Computed values

Cu_Mo in a-Mo2C, averaged over sites | PBEsol on r²SCAN geometries (remark: not checked against measurements; a learned potential made the glass; sites were chosen for an easy hop of the host's atom) | E_bind to an adjacent Mo vacancy (> 0 for attraction): 0.22 eV
Ti_Mo in a-MoN, averaged over sites | r²SCAN (remark: not checked against measurements; a learned potential made the glass; only 2 sites gave a value; sites were chosen for an easy hop of the host's atom) | E_bind to an adjacent Mo vacancy (> 0 for attraction): 0.20 eV | vacancy-assisted diffusion activation energy measured from the Mo self-diffusion value (difference of migration barriers, less the binding to the vacancy): -0.61 eV
Si on Mo's site in amorphous MoN, mean over sites | r²SCAN (remark: not checked against measurements; a learned potential made the glass; some hops don't start from their lowest state; only 1 site gave a value; sites were chosen for an easy hop of the host's atom) | E_bind to an adjacent Mo vacancy (> 0 for attraction): 0.78 eV | vacancy-assisted diffusion activation energy measured from the Mo self-diffusion value (difference of migration barriers, less the binding to the vacancy): -1.61 eV